formula & symmetry & functional & a-axis lattice constant [angstrom] & length of lattice vector b [angstrom] & cell length c [angstrom] \\
\hline
BH$_3$Na & P$\bar{1}$, #2 & HSE06 hybrid DFT & 4.460 & 4.826 & 5.538 \\